{"formula": "a-In₂O₃", "case": "O atom (bonded to 4 In; 3.32 Å from the defect) at interstitial H (charge +1; as a hydroxyl; nearest metals In at 2.6 Å, In at 2.6 Å, In at 2.6 Å, In at 2.7 Å and In at 2.8 Å)", "xc": "r2SCAN", "remark": "such values missed their lab check; a learned potential made the glass", "¹⁷O quadrupole coupling constant (C_Q) [MHz]": 1.90, "asymmetry ηQ of the quadrupole coupling tensor": 0.62}